[optB88-vdW] GeSi (space group P6₃/mmc): B0 = 60 GPa